Within HISS, regular germanium-germanium bond near the interface of GeO2 on Ge(001) (1.1 Å into the Ge from interface 1, at a site bonded to 3 Ge + 1 O, Fermi level at the VBM of Ge) (remark: one site in one model; not checked against measurements) is found to have an energy to form charge state 0 from the neutral as-built site of 0.00 eV.
Within DFT-HSE06, a regular O atom (as a self-trapping site) near the interface of amorphous HfO2 on amorphous In3GaZn2O8 (6.2 Å into the amorphous HfO2 from interface 2, at a site bonded to 2 Hf, Fermi level at the VBM of amorphous In3GaZn2O8) (remark: one site in one model; not checked against measurements) is found to have an energy to form charge state +2 from the neutral as-built site of -2.05 eV, an energy to form charge state +1 from the neutral as-built site of -0.80 eV and an energy to form charge state 0 from the neutral as-built site of 0.00 eV.
a regular Si-Si bond near the nitrided SiO2/Si(001) interface (1.1 Å into the Si from interface 2, at a site bonded to 1 O + 3 Si, Fermi level at the VBM of Si) was studied in DFT-HSE06 (remark: one site in one model; not checked against measurements), where its energy to form charge state 0 from the neutral as-built site equals 0.00 eV.
Within DFT-HSE06, a regular Ga atom (as a self-trapping site) near the interface of amorphous SiO2 on amorphous InGaZnO4 (model 2) (4.2 Å into the amorphous InGaZnO4 from interface 1, at a site bonded to 4 O, Fermi level at the VBM of amorphous InGaZnO4) (remark: one site in one model; not checked against measurements) is found to have an energy to form charge state 0 from the neutral as-built site of 0.00 eV.